First-principles data

Within vdW-DF3-opt2, AsS2 (P63/mmc) is found to have an E_form of 0.1 eV/atom.